Relaxed structures from a DFT study of an ordered monolayer of the thiol C11H25NS (R-SH → RS* + ½ H2, R = 11-aminoundecyl) on bare Ir(111)

They can include metastable forms, forms that only their symmetry keeps from distorting, and reference structures, such as a clean host or a free molecule. Many lattices were held, and may come from another functional. Learned potentials proposed many of the starting structures, and made any amorphous part.

A slab (11 C, 24 H, 12 Ir, 1 N and 1 S atoms), relaxed in rev-vdW-DF2 with the first 6 atoms held:
49
Lattice="-4.0664 -2.3477 0 0 -4.6954 0 0 0 42" pbc="T T F"
Ir -2.711 -3.13 1
Ir 0 -3.13 1
Ir -1.355 -0.783 1
Ir -1.355 -3.913 3.213
Ir -2.711 -1.565 3.213
Ir 0 -1.565 3.213
Ir -2.707 -4.696 5.401
Ir -4.055 -2.36 5.45
Ir -1.358 -2.333 5.448
Ir -4.052 -5.471 7.573
Ir -2.705 -3.125 7.706
Ir -1.343 -0.786 7.707
S -2.185 -4.397 9.609
H -4.038 -6.506 10.604
H -0.855 -2.601 10.588
C -0.945 -3.679 10.797
C -1.48 -3.968 12.195
H -1.614 -5.062 12.312
H -2.493 -3.53 12.292
H -0.462 -2.352 13.229
H -3.652 -6.238 13.258
C -0.598 -3.447 13.332
C -1.208 -3.768 14.698
H -2.224 -3.327 14.75
H -1.355 -4.864 14.779
H -0.247 -2.187 15.829
H -3.445 -6.075 15.864
C -0.393 -3.283 15.897
C -1.064 -3.629 17.227
H -2.082 -3.19 17.242
H -1.212 -4.726 17.285
H -0.145 -2.062 18.406
H -3.349 -5.952 18.463
C -0.297 -3.158 18.462
H -1.16 -4.602 19.827
C -1.01 -3.505 19.769
H -2.028 -3.064 19.757
H -0.1 -1.936 20.95
H -3.331 -5.838 21.049
C -0.271 -3.029 21.019
C -1.024 -3.34 22.313
H -2.016 -2.852 22.295
H -1.219 -4.43 22.374
H -0.052 -1.815 23.498
H -3.373 -5.773 23.625
C -0.282 -2.894 23.568
N -1.123 -3.097 24.759
H -1.326 -4.096 24.871
H -0.616 -2.814 25.601

A slab (11 C, 24 H, 12 Ir, 1 N and 1 S atoms), relaxed in rev-vdW-DF2 with the first 6 atoms held:
49
Lattice="-4.0664 -2.3477 0 0 -4.6954 0 0 0 42" pbc="T T F"
Ir -2.711 -3.13 1
Ir 0 -3.13 1
Ir -1.355 -0.783 1
Ir -1.355 -3.913 3.213
Ir -2.711 -1.565 3.213
Ir 0 -1.565 3.213
Ir -2.708 -4.68 5.444
Ir -1.341 -2.354 5.443
Ir -4.056 -2.346 5.408
Ir -1.339 -0.776 7.575
Ir -2.716 -3.137 7.702
Ir -0.01 -3.145 7.706
S -3.174 -1.836 9.61
H -0.526 -1.316 10.378
H -1.228 -4.415 10.776
C -0.3 -0.315 10.774
H -2.729 -3.248 12.049
C -3.701 -2.726 12.142
H -3.465 -6.398 12.494
H -0.713 -2.122 12.84
C -0.487 -1.097 13.19
H -1.465 -5.283 13.286
H -2.882 -3.999 14.444
C -3.868 -3.505 14.554
H -3.647 -2.476 14.899
H -0.829 -2.917 15.291
C -0.609 -1.885 15.627
H -1.594 -1.391 15.745
H -2.973 -4.755 16.854
C -3.964 -4.276 16.978
H -3.752 -3.241 17.312
H -0.877 -3.701 17.744
C -0.677 -2.661 18.067
H -1.672 -2.189 18.189
H -3.032 -5.504 19.295
C -4.022 -5.021 19.413
H -3.809 -3.979 19.722
H -0.953 -4.421 20.21
C -0.735 -3.38 20.521
H -1.721 -2.89 20.642
H -3.094 -6.258 21.749
C -4.065 -5.739 21.859
H -3.826 -4.7 22.159
H -1.047 -5.096 22.674
C -0.789 -4.064 22.974
H -1.748 -3.521 23.12
N -4.045 -6.494 24.202
H -3.8 -5.548 24.513
H -0.53 -4.56 24.959

A slab (11 C, 24 H, 12 Ir, 1 N and 1 S atoms), relaxed in rev-vdW-DF2 with the first 6 atoms held:
49
Lattice="-4.0664 -2.3477 0 0 -4.6954 0 0 0 42" pbc="T T F"
Ir -2.711 -3.13 1
Ir 0 -3.13 1
Ir -1.355 -0.783 1
Ir -1.355 -3.913 3.213
Ir -2.711 -1.565 3.213
Ir 0 -1.565 3.213
Ir -2.706 -4.681 5.443
Ir -1.342 -2.356 5.446
Ir -4.055 -2.345 5.409
Ir -1.337 -0.774 7.579
Ir -2.718 -3.139 7.704
Ir -0.006 -3.141 7.703
S -3.15 -1.824 9.601
H -1.286 -4.41 10.628
H -0.387 -1.264 10.636
C -0.307 -0.181 10.823
C -3.824 -6.898 12.206
H -3.708 -5.8 12.299
H -2.803 -2.622 12.299
H -1.636 -4.634 13.298
H -0.738 -1.464 13.288
C -0.616 -0.366 13.367
C -4.058 -2.356 14.716
H -3.912 -5.954 14.767
H -3.041 -2.794 14.771
H -1.815 -4.718 15.89
H -0.94 -1.559 15.901
C -0.798 -0.461 15.934
H -4.043 -6.014 17.269
C -0.129 -4.764 17.252
H -3.18 -2.859 17.29
C -0.908 -5.182 18.499
H -1.921 -4.733 18.47
H -1.064 -1.584 18.491
C -0.208 -4.776 19.796
H -0.03 -3.682 19.788
H -3.269 -2.894 19.828
H -1.974 -4.664 21.043
C -0.978 -5.15 21.063
H -1.173 -1.545 21.071
C -0.236 -4.754 22.339
H -0.015 -3.668 22.311
H -3.322 -2.918 22.376
C -1.001 -5.071 23.619
H -1.973 -4.529 23.607
H -1.241 -1.455 23.654
H -3.988 -6.109 24.782
N -0.175 -4.754 24.795
H -0.71 -4.901 25.654

A slab (22 C, 48 H, 28 Ir, 2 N and 2 S atoms), relaxed in rev-vdW-DF2 with the first 14 atoms held:
102
Lattice="-9.4882 -2.3477 0 0 -4.6954 0 0 0 42" pbc="T T F"
Ir -6.777 -5.478 1
Ir -4.066 -5.478 1
Ir -8.133 -3.13 1
Ir -5.422 -3.13 1
Ir -2.711 -3.13 1
Ir 0 -3.13 1
Ir -1.355 -0.783 1
Ir -8.133 -6.261 3.213
Ir -6.777 -3.913 3.213
Ir -4.066 -3.913 3.213
Ir -1.355 -3.913 3.213
Ir -5.422 -1.565 3.213
Ir -2.711 -1.565 3.213
Ir 0 -1.565 3.213
Ir -8.136 -4.697 5.415
Ir -5.428 -4.689 5.407
Ir -2.7 -4.682 5.445
Ir -1.356 -2.351 5.423
Ir -6.794 -2.331 5.445
Ir -4.063 -2.339 5.406
Ir -0.004 -0.019 5.454
Ir -4.094 -5.446 7.591
Ir 0 -3.177 7.585
Ir -5.386 -3.104 7.572
Ir -6.749 -5.468 7.707
Ir -8.141 -3.132 7.709
Ir -2.722 -3.127 7.702
Ir -1.337 -0.804 7.726
S -7.49 -4.34 9.616
S -2.296 -1.866 9.627
H -5.569 -2.83 9.914
H -0.391 -3.33 10.075
C -6.214 -3.431 10.591
C -1.171 -2.865 10.708
H -4.69 -4.934 10.83
H -1.816 -3.68 11.084
H -6.809 -2.715 11.192
H -9.455 -3.569 11.408
C -5.383 -4.353 11.469
C -0.563 -2.049 11.835
H -6.037 -5.087 11.979
H -3.969 -2.8 12.004
H -8.434 -5.806 12.072
H -1.359 -1.585 12.448
C -4.605 -3.549 12.515
C -9.163 -5.279 12.719
H -2.996 -4.958 12.821
H -5.322 -2.968 13.131
H -0.291 -3.72 13.191
H -7.777 -3.728 13.32
C -3.747 -4.42 13.432
C -8.41 -4.502 13.797
H -4.379 -5.205 13.892
H -6.817 -5.947 14.052
H -2.416 -2.836 14.075
H -9.133 -3.951 14.43
C -3.043 -3.626 14.532
C -7.543 -5.396 14.684
H -1.432 -5.036 14.836
H -3.8 -3.093 15.14
H -8.179 -6.172 15.154
H -6.148 -3.859 15.302
C -2.18 -4.494 15.447
C -6.791 -4.63 15.771
H -2.81 -5.276 15.913
H -0.834 -2.917 16.076
H -5.201 -1.377 16.052
H -7.519 -4.074 16.394
C -1.46 -3.704 16.54
C -5.942 -5.526 16.671
H -9.335 -2.77 16.819
H -6.585 -6.305 17.124
H -2.207 -3.169 17.159
H -4.569 -3.983 17.319
C -0.591 -4.581 17.441
C -5.214 -4.76 17.775
H -1.218 -0.673 17.903
H -8.73 -5.358 18.07
H -3.628 -1.505 18.061
H -5.951 -4.211 18.392
C -9.348 -6.15 18.535
C -4.37 -5.656 18.681
H -7.714 -2.857 18.789
H -5.01 -1.737 19.142
H -0.602 -3.271 19.164
H -3.032 -4.075 19.322
C -8.463 -2.337 19.415
C -3.636 -4.884 19.779
H -9.077 -3.128 19.89
H -2.006 -1.593 19.925
H -7.11 -5.464 20.039
H -4.371 -4.382 20.438
C -7.73 -6.252 20.501
C -2.711 -1.083 20.61
H -8.479 -5.731 21.138
H -3.3 -1.886 21.088
H -1.467 -4.276 21.279
N -6.835 -2.444 21.26
N -1.92 -5.116 21.654
H -7.389 -3.148 21.757
H -6.332 -1.913 21.975
H -2.528 -4.793 22.411

A slab (22 C, 48 H, 28 Ir, 2 N and 2 S atoms), relaxed in rev-vdW-DF2 with the first 14 atoms held:
102
Lattice="-9.4882 -2.3477 0 0 -4.6954 0 0 0 42" pbc="T T F"
Ir -6.777 -5.478 1
Ir -4.066 -5.478 1
Ir -8.133 -3.13 1
Ir -5.422 -3.13 1
Ir -2.711 -3.13 1
Ir 0 -3.13 1
Ir -1.355 -0.783 1
Ir -8.133 -6.261 3.213
Ir -6.777 -3.913 3.213
Ir -4.066 -3.913 3.213
Ir -1.355 -3.913 3.213
Ir -5.422 -1.565 3.213
Ir -2.711 -1.565 3.213
Ir 0 -1.565 3.213
Ir -9.486 -7.039 5.39
Ir -8.136 -4.692 5.441
Ir -5.426 -4.699 5.412
Ir -2.714 -4.699 5.445
Ir -6.773 -2.36 5.45
Ir -4.073 -2.337 5.437
Ir -1.352 -2.345 5.433
Ir -6.776 -5.493 7.592
Ir -2.712 -3.099 7.574
Ir -4.079 -5.475 7.723
Ir -8.092 -3.151 7.671
Ir -5.426 -3.134 7.726
Ir -0.001 -3.126 7.674
Ir -1.401 -0.805 7.657
S -9.461 -2.367 9.334
S -4.88 -4.367 9.653
H -2.773 -3.146 9.884
C -3.455 -3.663 10.598
H -8.008 -5.032 10.834
H -2.915 -4.542 10.993
C -9.191 -6.812 11.148
H -7.053 -1.773 11.211
H -4.411 -1.847 11.262
C -7.989 -5.939 11.468
H -0.642 -4.005 11.496
H -9.106 -3.131 11.574
C -3.876 -2.708 11.707
H -1.941 -1.746 11.778
H -4.586 -3.204 12.395
C -2.644 -2.232 12.485
H -6.846 -3.761 12.777
H -2.109 -3.115 12.885
C -8.03 -5.564 12.954
H -8.992 -5.056 13.166
H -5.921 -5.184 13.273
H -3.467 -5.08 13.272
C -6.888 -4.664 13.418
H -8.038 -6.485 13.568
C -2.945 -1.285 13.647
H -0.978 -0.377 13.713
H -3.649 -1.775 14.347
C -1.684 -0.87 14.409
H -5.881 -2.439 14.77
H -1.163 -1.778 14.772
C -7.05 -4.255 14.883
H -8.026 -3.746 15.011
H -2.488 -3.734 15.235
H -4.962 -3.857 15.289
C -5.938 -3.347 15.403
H -7.102 -5.165 15.513
C -1.958 -4.639 15.591
H 0 -3.71 15.656
H -2.654 -5.138 16.293
C -0.698 -4.22 16.349
H -4.953 -5.819 16.743
H -0.167 -0.428 16.706
C -6.128 -2.933 16.864
H -7.101 -2.417 16.978
H -4.036 -2.547 17.244
H -1.541 -2.41 17.173
C -5.007 -2.031 17.377
H -6.191 -3.839 17.498
C -1.006 -3.31 17.535
H -8.583 -4.642 17.704
H -1.711 -3.829 18.212
C -9.274 -5.22 18.348
H -8.714 -6.114 18.682
H -3.98 -4.5 18.683
C -5.156 -1.609 18.84
H -6.117 -5.773 18.977
H -3.039 -1.235 19.11
H -0.811 -1.181 19.221
C -3.999 -5.419 19.302
H -5.217 -2.512 19.48
C -0.207 -2.046 19.56
H -7.917 -3.197 19.823
H -0.869 -2.657 20.198
C -8.564 -3.868 20.433
H -2.967 -3.268 20.673
C -4.053 -5.023 20.775
H -7.923 -4.709 20.76
H -5.031 -4.54 20.988
N -2.894 -4.186 21.122
H -4.013 -1.235 21.405
H -0.418 -0.251 21.36
N -9.141 -3.231 21.619
H -2.852 -4.011 22.129
H -8.45 -2.694 22.146

A slab (22 C, 48 H, 28 Ir, 2 N and 2 S atoms), relaxed in rev-vdW-DF2 with the first 14 atoms held:
102
Lattice="-9.4882 -2.3477 0 0 -4.6954 0 0 0 42" pbc="T T F"
Ir -6.777 -5.478 1
Ir -4.066 -5.478 1
Ir -8.133 -3.13 1
Ir -5.422 -3.13 1
Ir -2.711 -3.13 1
Ir 0 -3.13 1
Ir -1.355 -0.783 1
Ir -8.133 -6.261 3.213
Ir -6.777 -3.913 3.213
Ir -4.066 -3.913 3.213
Ir -1.355 -3.913 3.213
Ir -5.422 -1.565 3.213
Ir -2.711 -1.565 3.213
Ir 0 -1.565 3.213
Ir -8.136 -4.683 5.435
Ir -5.432 -4.705 5.418
Ir -2.709 -4.694 5.414
Ir -0.005 -4.689 5.447
Ir -4.056 -2.357 5.42
Ir -6.786 -2.345 5.414
Ir -1.363 -2.336 5.441
Ir -4.095 -5.514 7.588
Ir -5.391 -3.166 7.575
Ir -0.001 -3.077 7.578
Ir -6.744 -5.488 7.707
Ir -8.117 -3.13 7.714
Ir -2.73 -3.135 7.721
Ir -1.355 -0.785 7.724
S -2.32 -4.452 9.612
S -7.522 -1.885 9.607
H -5.475 -3.214 9.933
H -0.38 -3.1 10.23
C -6.195 -2.692 10.599
C -1.156 -3.642 10.798
H -4.89 -5.694 10.858
H -6.725 -3.467 11.183
H -9.45 -3.045 11.174
H -1.775 -2.893 11.325
C -5.495 -1.678 11.489
C -0.562 -4.667 11.755
H -6.245 -5.746 12.009
H -3.835 -2.963 11.997
H -1.371 -0.552 12.239
H -8.442 -5.693 12.329
C -4.61 -2.372 12.523
C -9.184 -6.348 12.825
H -3.356 -5.353 12.949
H -7.79 -3.284 13.132
H -5.216 -3.107 13.088
H -0.324 -3.329 13.441
C -3.947 -1.409 13.507
C -8.457 -2.64 13.739
H -4.727 -5.532 14.047
H -2.28 -2.701 13.962
H -9.19 -3.324 14.208
H -6.952 -5.909 14.352
C -3.057 -2.134 14.512
C -7.644 -1.938 14.825
H -3.657 -2.898 15.044
H -1.787 -0.449 15.014
H -6.144 -3.476 15.114
H -8.326 -6.024 15.451
C -2.382 -1.224 15.536
C -6.85 -2.881 15.727
H -0.722 -2.554 15.921
H -3.154 -5.37 16.11
H -7.536 -3.614 16.192
H -5.417 -1.384 16.351
C -1.486 -1.999 16.501
C -6.079 -2.139 16.818
H -2.088 -2.773 17.015
H -0.18 -0.355 17.029
H -4.515 -3.606 17.105
H -6.794 -6.259 17.439
C -0.788 -1.126 17.542
C -5.251 -3.051 17.72
H -8.648 -4.849 17.914
H -1.548 -0.569 18.124
H -5.907 -3.82 18.172
H -3.899 -1.495 18.381
C -9.393 -4.273 18.5
C -4.522 -2.293 18.83
H -8.016 -2.67 18.999
H -0.519 -2.678 19.03
H -2.898 -3.718 19.066
C -8.667 -3.396 19.519
H -5.269 -1.792 19.474
C -3.645 -3.196 19.694
H -7.094 -4.824 19.936
H -9.408 -2.796 20.085
H -4.275 -3.983 20.153
H -2.282 -1.648 20.347
C -7.823 -4.207 20.494
C -2.91 -2.439 20.794
H -8.485 -4.919 21.031
N -7.061 -3.317 21.388
H -3.663 -1.927 21.434
N -2.024 -3.346 21.544
H -7.707 -2.709 21.902
H -2.578 -4.077 21.999
H -6.553 -3.863 22.088
H -1.538 -2.84 22.289

A slab (11 C, 24 H, 16 Ir, 1 N and 1 S atoms), relaxed in rev-vdW-DF2 with the first 8 atoms held:
53
Lattice="2.7109 4.6954 0 -2.7109 4.6954 0 0 0 42" pbc="T T F"
Ir 0 1.565 1
Ir -1.355 3.913 1
Ir 1.355 3.913 1
Ir 0 6.261 1
Ir 0 3.13 3.213
Ir -1.355 5.478 3.213
Ir 1.356 5.478 3.213
Ir 0 7.826 3.213
Ir -0.002 0.003 5.417
Ir 0.002 4.697 5.416
Ir -1.355 7.038 5.431
Ir 1.356 7.036 5.455
Ir -1.356 3.891 7.587
Ir 1.355 3.957 7.607
Ir -0.001 1.569 7.725
Ir 0.003 6.263 7.719
S -1.344 6.46 9.622
H -1.567 4.056 10.029
H 0.802 4.562 10.563
C -1.312 4.934 10.661
C 0.039 4.76 11.341
H -2.128 5.078 11.393
H -0.339 2.694 11.85
H 0.334 5.702 11.843
H -0.615 7.785 12.253
C 0.003 3.618 12.359
C 1.352 3.358 13.028
H -0.755 3.84 13.134
H 1.719 4.294 13.495
H -1.795 6.019 13.628
H 0.67 6.389 14.007
C 1.291 2.259 14.09
C -0.078 6.682 14.769
H 0.543 2.535 14.858
H 0.3 7.623 15.215
H -0.541 4.667 15.404
H 1.93 5.022 15.752
C -0.152 5.604 15.85
C 1.193 5.324 16.522
H -0.893 5.903 16.615
H 1.582 6.254 16.978
H 0.685 3.318 17.177
H 0.471 8.292 17.452
C 1.116 4.245 17.602
C -0.236 8.634 18.229
H 0.411 4.574 18.389
H -2.53 4.876 18.648
H -0.771 6.661 18.928
C -0.298 7.578 19.326
N 1.056 7.225 19.78
H 1.75 3.248 20.142
H -1.162 3.366 20.105
H 1.023 6.576 20.57

A slab (11 C, 24 H, 16 Ir, 1 N and 1 S atoms), relaxed in rev-vdW-DF2 with the first 8 atoms held:
53
Lattice="-5.4218 0 0 0 -4.6954 0 0 0 42" pbc="T T F"
Ir -2.711 -3.13 1
Ir 0 -3.13 1
Ir -4.066 -0.783 1
Ir -1.355 -0.783 1
Ir -4.066 -3.913 3.213
Ir -1.355 -3.913 3.213
Ir -2.711 -1.565 3.213
Ir 0 -1.565 3.213
Ir -2.707 -4.694 5.42
Ir -4.058 -2.355 5.423
Ir -1.362 -2.339 5.444
Ir -0.006 -0.004 5.42
Ir -5.391 -3.11 7.582
Ir -4.092 -0.812 7.598
Ir -2.722 -3.136 7.705
Ir -1.35 -0.779 7.698
S -2.177 -4.4 9.61
H -0.21 -2.976 9.947
C -0.854 -3.591 10.614
H -4.896 -0.543 10.667
H -1.398 -2.896 11.282
C -0.029 -4.606 11.387
H -3.844 -3.21 11.753
H -0.693 -0.585 11.961
C -4.476 -3.909 12.337
H -2.984 -0.776 12.397
H -5.044 -3.281 13.052
C -3.582 -0.18 13.114
H -2.042 -3.418 13.55
H -4.212 -0.908 13.662
C -2.659 -4.158 14.098
H -1.103 -0.969 14.2
H -3.275 -3.565 14.803
C -1.742 -0.389 14.895
H -0.265 -3.567 15.345
H -2.351 -1.138 15.438
C -0.86 -4.328 15.889
H -4.681 -1.086 15.998
H -1.507 -3.759 16.585
C -5.34 -0.528 16.693
H -3.91 -3.668 17.154
H -0.508 -1.3 17.225
C -4.481 -4.45 17.695
H -2.867 -1.2 17.777
H -5.137 -3.911 18.405
C -3.508 -0.633 18.482
H -2.096 -3.735 18.844
H -4.067 -1.389 19.067
C -2.614 -4.519 19.428
H -1.047 -1.161 19.545
H -3.247 -3.986 20.16
N -1.601 -0.574 20.176
H -2.04 -1.206 20.849

A slab (11 C, 24 H, 16 Ir, 1 N and 1 S atoms), relaxed in rev-vdW-DF2 with the first 8 atoms held:
53
Lattice="-5.4218 0 0 0 -4.6954 0 0 0 42" pbc="T T F"
Ir -2.711 -3.13 1
Ir 0 -3.13 1
Ir -4.066 -0.783 1
Ir -1.355 -0.783 1
Ir -4.066 -3.913 3.213
Ir -1.355 -3.913 3.213
Ir -2.711 -1.565 3.213
Ir 0 -1.565 3.213
Ir -2.708 -4.692 5.416
Ir -0.002 -4.692 5.416
Ir -4.068 -2.349 5.417
Ir -1.357 -2.359 5.462
Ir -4.065 -0.776 7.572
Ir -1.357 -0.778 7.605
Ir -2.702 -3.134 7.714
Ir -0.014 -3.136 7.706
S -4.085 -2.92 9.607
H -0.581 -0.558 10.344
H -3.531 -0.482 10.373
C -4.103 -4.335 10.793
C -0.093 -0.044 11.198
H -0.701 -3.837 11.403
H -3.545 -3.931 11.658
H -1.976 -1.931 12.049
H -4.88 -1.843 12.222
C -0.08 -0.952 12.43
C -1.473 -1.395 12.88
H -2.095 -0.501 13.082
H -5.002 -0.425 13.267
H -3.35 -3.251 13.83
H -0.825 -3.179 13.925
C -1.436 -2.277 14.128
C -2.817 -2.7 14.63
H -3.429 -1.8 14.831
H -0.907 -1.735 14.937
H -4.665 -4.552 15.579
H -2.143 -4.466 15.69
C -2.764 -3.569 15.887
C -4.142 -4.001 16.386
H -4.761 -3.104 16.582
H -2.237 -3.014 16.689
H -0.588 -1.138 17.286
H -3.482 -1.077 17.439
C -4.102 -0.181 17.64
C -0.068 -0.615 18.114
H -0.68 -4.42 18.351
H -3.585 -4.333 18.457
H -1.878 -2.407 19.003
H -4.819 -2.411 19.117
C -0.039 -1.538 19.338
N -1.343 -2.034 19.792
H -1.898 -1.269 20.185
H -4.988 -1.015 20.187
